Calculated properties

We ran DFT-LDA on substitutional bromine on the sulfur site in β-HgS [F-43m] (1 in 16) and found that its ΔE_sub is -0.27 eV.
We ran GGA-PBEsol on Au substituting for Ni in Hf2PtNiGe2 [P-4m2] (1 in 4) (remark: doubtful: it includes the strain energy of another functional's geometry) and found that its ΔE_sub is 1.36 eV.
We ran DFT-LDA on substitutional selenium on the sulfur site (next to 3 Mo) in MoZrS4 [P-6m2] (1 in 16) (remark: doubtful: it includes the strain energy of another functional's geometry) and found that its ΔE_sub is 0.34 eV.
When a tantalum substitutional in V [Im-3m] (1 in 32) is calculated with GGA-PBE, the ΔE_sub is 0.23 eV.